Simulation summary

crystal  system  method  remark  core-level Mo 3d5/2 binding energy (from the Fermi level, calibrated to one measured line) [eV]  core-level Mo 3d5/2 binding-energy shift (relative to the substrate's own line) [eV]
clean Mo(110)  surface Mo atom (bonded to 10 Mo, and to N of the adsorbate; 0.1 Å above the adsorbate-free surface's top heavy atom; one of 3 alike) beside the adsorbed product of the step Hf(NMe2)4 → Hf(NMe2)3* + NMe2*, coverage 0.89 per nm²  PBEsol ΔSCF on r2SCAN+rVV10 geometries  its lab check passed, but had no case like this; the product may have lower forms  227.73  -0.16